{"formula": "CrC2", "sg": "No. 191", "case": "cell parameters taken from CrB2", "xc": "SCAN", "D(E) averaged from about 0.2 eV below to about 0.2 eV above E_F [states/eV per atom]": 0.349, "mean magnitude of the group velocity on the Fermi surface [10⁵ m/s]": 5.551, "electron spin polarization in an energy window around E_F [%]": 11.21, "maximum site-projected spin moment [Bohr magnetons]": 2.896}
{"formula": "RuTi5", "sg": "No. 123", "xc": "vdW-DF3-opt2", "D(E) averaged from about 0.2 eV below to about 0.2 eV above E_F [states/eV per atom]": 1.388}
{"formula": "SnSi3", "sg": "No. 187", "xc": "HLE17", "D(E) averaged from about 0.2 eV below to about 0.2 eV above E_F [states/eV per atom]": 0.026}
{"formula": "MgNbCuNi", "sg": "F-43m", "xc": "r2SCAN", "D(E) averaged from about 0.2 eV below to about 0.2 eV above E_F [states/eV per atom]": 0.453, "mean magnitude of the group velocity on the Fermi surface [10⁵ m/s]": 2.887, "isotropically averaged Drude plasma energy [eV]": 2.570, "direction-averaged ρλ [10⁻¹⁶ Ω m²]": 24.19}
{"formula": "CrNb", "sg": "Pm-3m", "case": "on the lattice of TiNb", "xc": "mBEEF", "D(E) averaged from about 0.2 eV below to about 0.2 eV above E_F [states/eV per atom]": 1.153, "mean magnitude of the group velocity on the Fermi surface [10⁵ m/s]": 3.955, "electron spin polarization in an energy window around E_F [%]": -77.71, "maximum site-projected spin moment [Bohr magnetons]": 1.915}
{"formula": "CdZn4S3Se2", "sg": "No. 107", "xc": "r2SCAN", "D(E) averaged from about 0.2 eV below to about 0.2 eV above E_F [states/eV per atom]": 0.079}
{"formula": "bcc vanadium metal", "case": "+0.75% uniaxial strain parallel to [111]", "xc": "AM05", "remark": "doubtful: the average over energy may be far from the value at the Fermi level itself, and can even change the other way", "D(E) averaged from about 0.2 eV below to about 0.2 eV above E_F [states/eV per atom]": 1.741}
{"formula": "D1a Ni4W", "case": "-2.4% uniaxial strain parallel to [110]", "xc": "r2SCAN", "D(E) averaged from about 0.2 eV below to about 0.2 eV above E_F [states/eV per atom]": 0.892, "energy relative to the unstrained structure [meV/atom]": 5.028, "uniaxial stress (+ tensile, − compressive) [GPa]": -5.670}
{"formula": "CuTe2S", "sg": "Cm", "xc": "HISS", "D(E) averaged from about 0.2 eV below to about 0.2 eV above E_F [states/eV per atom]": 0.210, "mean magnitude of the group velocity on the Fermi surface [10⁵ m/s]": 7.166}
{"formula": "Al2GaTa", "sg": "No. 139", "xc": "AM05", "D(E) averaged from about 0.2 eV below to about 0.2 eV above E_F [states/eV per atom]": 0.151, "mean magnitude of the group velocity on the Fermi surface [10⁵ m/s]": 4.001}
{"formula": "Ga2Au2Ba", "sg": "No. 139", "xc": "rSCAN", "D(E) averaged from about 0.2 eV below to about 0.2 eV above E_F [states/eV per atom]": 0.532}
{"formula": "CuHfSc2", "sg": "No. 123", "case": "+0.5% uniaxial strain parallel to [001]", "xc": "LDA", "D(E) averaged from about 0.2 eV below to about 0.2 eV above E_F [states/eV per atom]": 0.988, "mean magnitude of the group velocity on the Fermi surface [10⁵ m/s]": 2.883}